MnTi3C2As2 (P3m1) by r²SCAN => lattice constant a 3.195 Å, unit-cell parameter c 11.56 Å
monoclinic Al5NAs3Sb (Cm) by r²SCAN => lattice constant a 20.42 Å, b-axis length 3.884 Å, unit-cell parameter c 5.435 Å
triclinic Sn2Ge5Si9 (P1), substitutional antimony impurity at the tin site (Sb_Sn) (next to 2 Ge and 2 Si), 1 out of 4 by r²SCAN => lattice constant a 4.012 Å, b-axis length 8.899 Å, unit-cell parameter c 10.55 Å, average bond length at the dopant site (4 nearest neighbors) 2.597 Å, change in average atomic volume -0.159 %
orthorhombic Pb5Sn3S4Se4 (Pmm2), substitutional aluminum impurity at the tin site (Al_Sn) (site 3 of 3), 1 out of 6 by r²SCAN => lattice constant a 5.984 Å, b-axis length 5.995 Å, unit-cell parameter c 12.11 Å, average bond length at the dopant site (6 nearest neighbors) 2.781 Å, change in average atomic volume -1.692 %
monoclinic Mg2Cd3STe4 (Cm) by HSE => lattice constant a 14.95 Å, b-axis length 4.505 Å, unit-cell parameter c 11.05 Å, crystallographic density D_x 4.781 g/cc, average nearest-neighbor distance 2.699 Å, lattice parameter β (conventional cell) 119.9 deg
monoclinic CuAsF5 (C2/c), substitutional oxygen impurity at the fluorine site (O_F) (next to 1 As), 1 out of 20 by r²SCAN+D3(BJ) (remark: not the ground state) => lattice constant a 6.916 Å, b-axis length 7.660 Å, unit-cell parameter c 7.077 Å, d_avg (doped site to nearest atom) 1.680 Å, change in average atomic volume -0.804 %
NiTa2O6 (P42/mnm), Sn substituting for Ni, 1 in 4 by r²SCAN => lattice constant a 4.738 Å, unit-cell parameter c 9.190 Å, average bond length at the dopant site (6 nearest neighbors) 2.084 Å, change in average atomic volume 1.621 %
orthorhombic Mg16PSe15 (Imm2) by HSE => lattice constant a 10.07 Å, b-axis length 17.12 Å, unit-cell parameter c 10.19 Å
monoclinic FeCo2NiB4 (Pm), substitutional gallium impurity at the boron site (Ga_B) (site 3 of 4), 1 out of 16 by r²SCAN => lattice constant a 3.936 Å, b-axis length 3.109 Å, unit-cell parameter c 5.194 Å, average bond length at the dopant site (9 nearest neighbors) 2.220 Å, change in average atomic volume 4.093 %
tetragonal Sr2CuO2Cl2 (I4/mmm), substitutional tellurium impurity at the chlorine site (Te_Cl), 1 out of 10 by r²SCAN => lattice constant a 3.970 Å, unit-cell parameter c 16.22 Å, average bond length at the dopant site (14 nearest neighbors) 3.405 Å, change in average atomic volume 3.384 %
trigonal Ni7Au2 (P-31m) by r²SCAN => lattice constant a 4.534 Å, unit-cell parameter c 6.222 Å
cubic antiperovskite Ca3GeO (Pm-3m), Cl substituting for Ge, 1 in 8 by r²SCAN => lattice constant a 4.720 Å, average bond length at the dopant site (12 nearest neighbors) 3.455 Å, change in average atomic volume 0.964 %
monoclinic UOs2Si2 (C2/m) by GGA-PBEsol => lattice constant a 5.806 Å, b-axis length 9.534 Å, unit-cell parameter c 4.108 Å
orthorhombic Ba2AgGa3 (Fmmm), substitutional strontium impurity at the barium site (Sr_Ba) (next to 2 Ag and 10 Ga), 1 out of 8 by r²SCAN => lattice constant a 9.055 Å, b-axis length 9.698 Å, unit-cell parameter c 15.75 Å, average bond length at the dopant site (12 nearest neighbors) 3.513 Å, change in average atomic volume -1.461 %
rhombohedral Al2B2P3Sb (R3m) by r²SCAN => lattice constant a 3.669 Å, unit-cell parameter c 36.57 Å
orthorhombic Sr2CuO3 (Immm), substitutional platinum impurity at the copper site (Pt_Cu), 1 out of 5 by r²SCAN => lattice constant a 3.519 Å, b-axis length 3.944 Å, unit-cell parameter c 12.64 Å, average bond length at the dopant site (4 nearest neighbors) 2.041 Å, change in average atomic volume 1.020 %